{"formula": "MgCl2", "sg": "Pmma", "case": "sheet, 3 layers", "xc": "TPSS", "electron effective mass [m_e]": 0.37}
{"formula": "InSbY3Al3N8", "sg": "Pm", "xc": "PBEsol", "electron effective mass [m_e]": 0.67}
{"formula": "beta-zirconium chloronitride", "case": "freestanding sheet, 1 layer", "xc": "LDA", "electron effective mass [m_e]": 0.58}
{"formula": "ordered Mg0.5Zn0.5Se", "sg": "R3m", "xc": "GLLB-SC", "electron effective mass [m_e]": 0.16}
{"formula": "Ga2HfMoO8", "sg": "Cm", "xc": "WC", "remark": "doubtful", "electron effective mass [m_e]": 2.20}
{"formula": "ordered AlSb0.5P0.5", "sg": "P-4m2", "xc": "PBEsol", "electron effective mass [m_e]": 0.23}
{"formula": "Ti2Pt2GeSi", "sg": "R3m", "xc": "GLLB-SC", "electron effective mass [m_e]": 0.58}
{"formula": "Ga2Al3As3Sb2", "sg": "Cm", "xc": "PBE", "electron effective mass [m_e]": 0.04}
{"formula": "Ge2Se3S", "sg": "C2", "xc": "PBEsol", "electron effective mass [m_e]": 0.54}
{"formula": "ZnCdGeSiO6", "sg": "Pc", "xc": "PBEsol", "electron effective mass [m_e]": 0.25}
{"formula": "AgP2SbSe6", "sg": "C2", "xc": "r2SCAN+rVV10", "electron effective mass [m_e]": 0.64}
{"formula": "Ag2Mg4Ga2Se7S", "sg": "Pm", "xc": "PBEsol", "electron effective mass [m_e]": 0.15}
{"formula": "Sc3AlInN5", "sg": "Cm", "xc": "r2SCAN", "electron effective mass [m_e]": 0.51}
{"formula": "HfZrSiGeO8", "sg": "I-4m2", "xc": "PBE", "electron effective mass [m_e]": 0.76}
{"formula": "Rb2KScH6", "sg": "Fm-3m", "xc": "PBEsol", "electron effective mass [m_e]": 0.77}
{"formula": "MgHgCd2Te4", "sg": "I-4", "xc": "r2SCAN", "electron effective mass [m_e]": 0.10}
{"formula": "Hf3S5Se", "sg": "Cm", "xc": "rVV10", "remark": "doubtful", "electron effective mass [m_e]": 0.54}
{"formula": "Hg2GeO4", "sg": "Fddd", "case": "freestanding sheet, 2 layers", "xc": "PBE+D3", "electron effective mass [m_e]": 0.65}
{"formula": "AlIn3Sb2As2", "sg": "Cmm2", "xc": "rSCAN", "remark": "doubtful: the gap is so narrow that the bands may be inverted", "electron effective mass [m_e]": 0.03}
{"formula": "LaSiGeTaO8", "sg": "I-4m2", "xc": "PBE", "electron effective mass [m_e]": 0.61}
{"formula": "ordered GaAs0.2Sb0.8", "sg": "Cm", "xc": "r2SCAN", "electron effective mass [m_e]": 0.02}
{"formula": "ordered AlAs0.75P0.25", "sg": "P-43m", "xc": "WC", "electron effective mass [m_e]": 0.30}
{"formula": "Pb2SnS2Te", "sg": "P3m1", "xc": "PBE", "remark": "doubtful: the gap is so narrow that the bands may be inverted", "electron effective mass [m_e]": 0.12}
{"formula": "ScSb3Se2Te4", "sg": "Pm", "case": "sheet, 1 layer", "xc": "PBE+D3(BJ)", "electron effective mass [m_e]": 0.15}
{"formula": "InAlO3", "sg": "R3c", "xc": "PBEsol", "electron effective mass [m_e]": 0.28}
{"formula": "SnWO5", "sg": "Pmc21", "xc": "r2SCAN", "electron effective mass [m_e]": 1.49}
{"formula": "WSSe", "sg": "P3m1", "case": "freestanding sheet, 2 layers", "xc": "PBE+SOC", "remark": "doubtful", "electron effective mass [m_e]": 0.42}
{"formula": "ordered InSe0.5S0.5", "sg": "P-3m1", "case": "freestanding sheet, 2 layers", "xc": "LDA", "electron effective mass [m_e]": 0.16}
{"formula": "LiCuAgTeS3I", "sg": "P1", "xc": "PBEsol", "electron effective mass [m_e]": 0.36}
{"formula": "Mg4SSeTe2", "sg": "Pmm2", "xc": "LAK", "electron effective mass [m_e]": 0.29}
{"formula": "In2TaVO8", "sg": "Amm2", "xc": "AM05", "electron effective mass [m_e]": 2.47}
{"formula": "Cs2MnH3F3", "sg": "Fmm2", "xc": "revPBE", "remark": "doubtful", "electron effective mass [m_e]": 2.34}